thermal ALD of Pt on Pt(111) from Pt(MeCp)(CH3)3, then O3, doses: 10 Pa for 2 s then 100 Pa for 10 s, with 5 s purges
functional: a mean-field microkinetic model on r2SCAN+rVV10//rev-vdW-DF2 (worse than guessing on published processes)
remark: this model missed its lab check; depends on steps whose barriers are unknown; the model has no sink for the precursor's carbon, so any that stays limits growth; saturation is unsure, as dense layers rebuild the surface; self-limited growth, with solid Pt3O4 favoured
net Pt deposition per ALD cycle at 100 °C: 1.3 atoms/nm²